Compound  Space group  Case  Method  Remark  Result
reaction GeCl3(O2CH)(g) + e⁻ → GeCl2(O2CH)(g) + Cl⁻(g)  -  -  PBE0-D3(BJ)//ωB97X-D3(BJ)  not checked against measurements  thermochemical threshold energy at 0 K 0.19 eV
Si(111) with a full layer of H, one on each top Si atom  -  etch step (*Si)GeCl3 + H(g) → *Si• + GeHCl3(g) (H• breaking the last Ge-Si back bond, from the Ge side), cell area 1.15 nm²  HSE06-D3(BJ)//r²SCAN+rVV10 with a ωB97M-V cluster correction  not checked against measurements  adsorption energy before reaction (negative if bound) 0.04 eV; reaction energy (from the separated reactants to the separated products) -0.36 eV
oxygen-vacancy–hydrogen complex near the interface of an amorphous HfO2 film on amorphous In2O3  -  within non-crystalline In2O3, 1.3 Å from interface no. 1  TASK  one site in one model; shallow levels aren't counted; the passivant doesn't stay bonded at the defect; its depth differs with its charge  stable charge across the gap of amorphous In2O3 3 e
a-InGaZnO (In:Ga:Zn = 1:2:1)  -  Ga atom (bonded to 5 O; 3.20 Å from the defect) at interstitial H (charge -1; as H on metal; nearest metals Zn at 1.6 Å, Ga at 1.8 Å, In at 3.1 Å, Ga at 3.2 Å and Ga at 3.2 Å)  r2SCAN meta-GGA  not checked against measurements; a learned potential made the glass; usually not the lowest form at this charge; without the cell's charged background, about 0.2 eV higher per unit of positive charge; with the core hole its sign may differ  initial-state Ga 1s binding-energy shift (relative to its element's mean in the defect-free film) -0.01 eV; initial-state Ga 1s binding-energy shift (relative to the same atom without the defect) 0.04 eV
breaking of the Si–O bond by an aqueous F⁻ ion in a SiF3-OSi(NH2)3 cluster representing silicon oxynitride  -  3 additional explicit H₂O, etchant at 1 mol L⁻¹, associative reaction path  PBE0-D3(BJ)/SMD//B3LYP-D4  this method missed its lab check  Gibbs energy of the fourth transition state relative to the separated reactants (Si-O breaks, 25 °C) 22.2 kJ/mol; Gibbs energy of the product complex relative to the separated reactants (25 °C) -17.7 kJ/mol
I-loss channel forming Ir(CO)3⁻ in DEA to gaseous IrI(CO)3  -  -  PBE0-D3(BJ)//ωB97X-D3(BJ)  not checked against measurements  thermochemical threshold energy at 0 K 0.41 eV
rhodium aluminide  #221  O in an interstitial position  r2SCAN meta-GGA  not checked against measurements  formation energy relative to that of O's most stable site (extreme Rh-rich limit, where a native defect costs no energy) 0.67 eV; formation energy relative to that of O's most stable site (extreme Al-rich limit, where a native defect costs no energy) 2.31 eV; formation energy relative to that of O's most stable site (chemical potentials midway between their two extremes) 1.49 eV
amorphous SiO2 with 4.1 OH/nm²  -  reaction O-H* + MoCl5 → O-MoCl4* + HCl at a full inhibitor layer of 2,2,6,6-tetramethyl-3,5-heptanedione (enol) (bound by Hthd + OH* → C11H19O2* + H2O; 1.4 per nm²), 10 Pa gas pressure, 1.45 nm² cell  transition-state theory on HSE06-D3(BJ)//r²SCAN+rVV10  not checked against measurements; one patch of a glass that a learned potential made; the reference layer relaxed to a lower form; the slab has a lower form; with estimated vibrations  Arrhenius activation energy of the reaction from the adsorbed state (400 °C) 1.04 eV; log10 of the rate constant of the reaction from the adsorbed state in s⁻¹ (400 °C) 3.4; log10 of the reverse rate constant in s⁻¹ (400 °C) 10.2; log10 of the reaction probability per collision (400 °C) -8.2
fluorinated α-Al2O3(1-102), with 8.2 terminal F and 8.2 bridging F per nm²  -  surface Al atom (bonded to 3 F and 3 O; 1.6 Å below the surface's top heavy atom; one of 10 alike)  r²SCAN ΔSCF on r²SCAN+rVV10 geometries  its lab check passed, but had no case like this; the surface is metastable, as it has a lower form  core-level Al 2p3/2 binding-energy shift (relative to the substrate's own line) 0.19 eV; initial-state part of the Al 2p3/2 shift (relative to the substrate's own line) -0.37 eV; final-state (screening) part of the Al 2p3/2 shift (relative to the substrate's own line) 0.56 eV
gaseous HfEtCl3  -  name: trichloro(ethyl)hafnium  binary-encounter-Bethe (BEB) theory on Hartree-Fock orbitals with an ωB97M-V threshold  not checked against measurements; Hartree-Fock's electronic state may differ from DFT's  peak total electron-impact ionization cross section 17.9 Å²; electron energy at the peak of the ionization cross section 72 eV
Al-doped rutile TiO2 with 2 Al replacing Ti and 1 O vacancy per 8 formula units  -  space group Cm, single quasi-random configuration, relaxed stress-free cell, referred to ideal rutile axes with a ≤ b  PBEsol on r²SCAN+rVV10 geometries  not checked against measurements  mean Born effective charge of O along a -2.62 e; mean Born effective charge of O along b -2.62 e; mean Born effective charge of O along c -2.93 e
SiGe (F-43m) at 6.25% Tl occupancy of the Ge site (1.5×10²¹ Tl atoms per cm³)  -  ordered alloy, periodic dopants in charge state q = 0, undoped lattice parameters from r2SCAN  r2SCAN meta-GGA  the same calculation in HSE06 missed its lab check  change from spin-orbit coupling in the optical effective mass (undoped host with as many holes in rigid bands) 5 %